Computed values

Q: What does PET-OMAD-S (machine-learned potential) give for ZrTa3Si2Ge2 in Fmmm?
A: The atomic volume is 16 Å³ per atom.